Crystal, Symmetry, Functional, a-axis resistivity at room temperature [μΩ-cm], ρ_b(300 K) [μΩ-cm], Electrical resistivity along the c axis at room temperature [μΩ-cm]
LaCoAl4, Pmma, DFT-r2SCAN, 67, 71, 47